Calculated properties

r²SCAN gives Be2HgZnSe4 (Cm, #8) (+3.6% shear strain between [100] and [010]) (remark: without LO-TO splitting) an ω_max(Γ) of 511 cm-1.